Calculated properties

Calculations on the band of the bend of SiH bonded to two N and O (mixed with the torsion of OH bonded to Si; the lower in wavenumber of 2 such; one mode per cell) at the reacting site after the step Hf-O-H* + SiH(NMe2)3 → Hf-O-SiH(NMe2)2* + HNMe2 (earlier: HfCl4 binds at O-H and loses Cl as HCl, then H2O replaces the grafted group's Cl with OH, releasing HCl (three times)) on α-cristobalite SiO₂(101) surface with 4.9 single silanol groups per nm² (1.6 nm² cell) with PBEsol (remark: not checked against measurements; the product may have lower forms) yield a surface-normal component of the infrared intensity per cell of 10 km/mol. Calculations on a complex of a substitutional tin atom and chromium in an interstitial position in diamond cubic Si (charge +1, spin 5/2, about C2v symmetry, nucleus: Sn with 4 Si at 2.52 to 2.61 Å and 1 Cr at 2.84 Å, part of the defect, 2.84 Å from the atom with the most spin) with DD-PBE0 on HSE06 geometries (remark: the isotropic part lacks core polarization) yield a ¹¹⁹Sn isotropic hyperfine parameter of 25.6 MHz and an anisotropic ¹¹⁹Sn hyperfine coupling constant b (A∥ = a + 2b) of -15.6 MHz. Calculations on cobalt diffusing by the vacancy mechanism in RuSi in Pm3̄m (on Si's site, paired with a vacancy of Si, rich limits set by the pure elements or spontaneous vacancies, ignoring other compounds) with PBEsol on r2SCAN geometries (remark: the same calculation in r2SCAN missed its lab check; a structure wasn't relaxed in its final electronic state; may not be converged with the cell's size; diffusion in real samples may be far faster) yield an Ea for diffusion, equilibrium cv, Ru-rich of 3.26 eV and an Ea for diffusion, equilibrium cv, Si-rich of 4.18 eV. With RPBE//r2SCAN+rVV10, we obtain for the ligand transfer F* + AlCl(CH3)2 → Cl* + AlF(CH3)2, which hands Cl to a top Zr atom (originally bonded to 5 F and 3 O; already with 1 Cl in place of as many F) on F-covered monoclinic ZrO₂(1̄11), 18.0 F atoms/nm² (1.33 nm² cell) (remark: r2SCAN+rVV10 missed its lab check on barriers; a lower path may exist; a more strongly bound state lies off this path; the ligand ends on another atom; the starting surface has a lower form; the surface is metastable, as it has a lower form) an overall barrier height with desorption, max(Ej − Ei) for state j after state i of 0.97 eV. Calculations on interstitial Cl in zinc-blende GaP in F-43m (in the lowest form on its migration path) with HSE06 (remark: a rival form or path lies close; not checked against measurements) yield a ΔV_rel (q = -1, EF = EV) of 25.0 Å3 and a relaxation volume (charge state -1, electron reservoir at the CBM) of 28.3 Å3. With HSE06, we obtain for oxygen-site nitrogen in A-La₂O₃ (net spin 1 μB at charge +2 and 0 μB at charge +1) (remark: one charge is never the lowest (negative U); such values missed their lab check) a PL FWHM (0 K, electron capture, initial charge +2) of 0.48 eV. Calculations on a Zn atom (neighbours O at 1.93, 2.04, 2.07, 2.22, 2.40 and 2.41 Å; nearest metal Ga at 2.98 Å) in amorphous gallium zinc oxide with an atomic Ga:Zn ratio of 5:1 (defect-free, quenched sample 3) with r2SCAN ΔSCF (remark: not checked against measurements; a learned potential made the glass) yield a Zn 2p binding energy relative to the average for zinc in the defect-free film of 0.10 eV. With r2SCAN+rVV10, we obtain for the etch step *InCl + HCl(g) → *InCl-Cl + H (on 1 O) (HCl splitting its H-Cl bond; once the site has reacted with 1 HCl) on clean amorphous InGaZnO₄ surface (at a site with one In that starts bonded to O at 1.96, O at 2.01, O at 2.13 and O at 2.22 Å, 1.16 nm² cell) (remark: one patch of a glass that a learned potential made; the reference surface relaxed to a lower form; the saddle may be that of another motion; the site starts with other ligands than the equation's) a In-Cl distance at the transition state (a bond that the reaction forms) of 2.89 Å and a scissile Cl–H bond length in the transition structure of 1.28 angstrom. With rev-vdW-DF2, we obtain for the Al(CH₃)₃* + CuCl* → Al(CH₃)₃Cl* + Cu* step on the (001) facet of the η2 phase of CuAl with Al/Cu termination, Miller indices referred to axes b < c < a (remark: this method missed its lab check; only an estimate, as no saddle converged; further bonds break past the saddle) an Ea relative to separately adsorbed reactants of 0.70 eV. With rev-vdW-DF2//r2SCAN+rVV10, we obtain for the etch step (*Ge)SiI3 + I(g) → *Ge• + SiI4(g) (I• breaking the last Si-Ge back bond, from the Si side) on mono-H-terminated Ge(111), one H per top-layer Ge (1.25 nm² cell) (remark: r2SCAN+rVV10 missed its lab check on barriers; a barrierless path may exist; its electronic state is in doubt; semilocal DFT tends to lower or remove radicals' barriers) a reverse reaction barrier with the products still adsorbed of 1.02 eV. Calculations on aqueous H₂O₂ oxidizing the Si-Si bond of the silicon model cluster SiF₃-SiF₃ (3 further explicit waters, etchant at 1 mol/L, multistep oxidation) with ωB97M-V/SMD//B3LYP-D4 (remark: this method missed its lab check) yield an electronic energy change from the isolated reactants to intermediate 3 (adduct) of -79.6 kJ mol⁻¹, an electronic energy of the fourth transition state relative to the separated reactants (Si-O forms and H transfer) of -66.1 kJ/mol, a ΔE_elec of adduct IM4 relative to the isolated reactants of -77.2 kJ mol⁻¹, an E(TS5) − E(separated reactants), H transfer of -63.5 kJ mol⁻¹, a ΔE_elec of the adduct Int5 relative to infinitely separated reactants of -72.1 kJ mol⁻¹ and an electronic energy of the sixth intermediate relative to the separated reactants (adduct) of -69.4 kJ/mol. With LAK on r2SCAN geometries, we obtain for InP (space group F-43m) doped with 3.1×10²⁰ cm⁻³ As occupying 1.56% of the P sublattice (periodic array of neutral dopants, at the undoped r2SCAN+rVV10 lattice, no spin-orbit coupling) (remark: not checked against measurements) an energy shift of the top of the valence band on doping, with the cores of the host atoms lined up of 0.010 eV, a VBM spectral weight of 100 %, an arsenic character of the valence band edge of 1.8 %, a conduction-band shift ΔEc relative to the undoped crystal, aligned at the host cores of 0.001 eV, a band-unfolding weight of the CBM state of 100 % and an As contribution to the conduction band minimum of 0.7 %. Calculations on P on Si's site with added H near the interface of Si4O5N2 on Si(001) (3.5 Å into the Si from interface 1) with r²SCAN (remark: one site in one model; its depth differs with its charge; the same calculation in HSE06 missed its lab check) yield a thermodynamic transition level ε(+2/0) relative to the Si valence band maximum of 0.08 eV. With r2SCAN on HSE06 geometries, we obtain for a complex of hafnium-site titanium and hafnium-site zirconium in HfO₂ in Pca2₁ (charge -1, spin 1/2, about C1 symmetry, nucleus: Ti with 7 O at 2.03 to 2.39 Å, part of the defect and with the most spin) (remark: transition-metal guests' couplings missed their lab check; the electron may be partly the host's own; the orbital term is left out, and may be large; in a test radical the isotropic part was over 25% off the all-electron value) a dipolar hyperfine constant T for ⁴⁷Ti (A∥ = a_iso + 2T) of 16.5 MHz. With r2SCAN+rVV10, we obtain for a surface Cu atom (bonded to 9 Cu, and to N of the adsorbate; 0.2 Å above the adsorbate-free surface's top heavy atom; one of 2 alike) beside intact adsorbed Sn(NMe2)4 on clean Cu(111) surface (coverage 0.67 per nm²) (remark: partly dissociated, with a bond stretched by over 18%; at best metastable, as a reacted form is lower) a shortest Cu–Cu bond length of 2.51 angstrom, a maximum bond distance r_max(Cu–Cu) of 2.66 angstrom and a r(Cu_surf–N_ads) of 2.01 angstrom. With RPBE ΔSCF on r2SCAN+rVV10 geometries, we obtain for an Al atom (bonded to 4 W of the surface) of the adsorbed product of the step AlMe* → Al* + Me* (earlier: AlMe3 monomer dissociates at its bond to Me, then the fragment gives Me to the face) on clean W(110) surface (coverage 0.88 per nm²) (remark: not checked against measurements; the product may have lower forms) a core-level Al 2p3/2 binding-energy shift (relative to Al bonded to 3 C in gaseous AlMe3, after adding the adsorbate-free surface's work function) of -2.90 eV.